{"compound": "Hf2N2Se", "space_group": "P6_3/mmc", "method": "DFT-LDA", "total (electronic + ionic) dielectric constant": 21.3}
{"compound": "Rb2CdThSe4", "space_group": "P2/m", "method": "r2SCAN meta-GGA", "total (electronic + ionic) dielectric constant": 15.3}
{"compound": "MgPtO3", "space_group": "R3c", "method": "DFT (PBEsol)", "total (electronic + ionic) dielectric constant": 12.3}
{"compound": "monoclinic aluminum niobate", "system": "under uniaxial strain of +3% in the [010] direction, other dimensions fixed", "experimental value": "unstrained AlNbO4 (C2/m): static permittivity 12 (ceramic, microwave frequency)", "method": "DFT (PBEsol)", "total (electronic + ionic) dielectric constant": 15.8}
{"compound": "calcium hexafluorotitanate (CaTiF6)", "space_group": "Fm-3m", "system": "+2% uniaxial deformation along [110]", "method": "r2SCAN+D3(BJ)-ATM", "total (electronic + ionic) dielectric constant": 5.9}
{"compound": "K2SrTa2O7", "space_group": "I4/mmm", "system": "at 12 GPa", "method": "DFT (PBEsol)", "remark": "doubtful: two programs disagree under PBEsol", "total (electronic + ionic) dielectric constant": 30.6}
{"compound": "MgGe2O5", "space_group": "Cmcm", "method": "DFT (PBEsol)", "total (electronic + ionic) dielectric constant": 12.4}
{"compound": "MgGaAlSeSTe2", "space_group": "P1", "method": "DFT (PBEsol)", "total (electronic + ionic) dielectric constant": 10.1}
{"compound": "Ba2SrO3", "space_group": "Immm", "method": "DFT (PBEsol)", "total (electronic + ionic) dielectric constant": 53.5}
{"compound": "CsLiSeO4", "space_group": "F-43m", "method": "DFT (PBEsol)", "total (electronic + ionic) dielectric constant": 7.6}
{"compound": "MgCaO2", "space_group": "R-3m", "system": "-1.6% biaxial strain in the (0001) plane", "method": "DFT (PBEsol)", "total (electronic + ionic) dielectric constant": 12.8}
{"compound": "Sr2AlNbO6", "space_group": "Fm-3m", "system": "-0.5% biaxial strain in the (110) plane", "experimental value": "unstrained Sr2AlNbO6 (Fm-3m): static permittivity 19 (ceramic, at 8.3 GHz, sintered in oxygen)", "method": "DFT (PBEsol)", "total (electronic + ionic) dielectric constant": 27.2}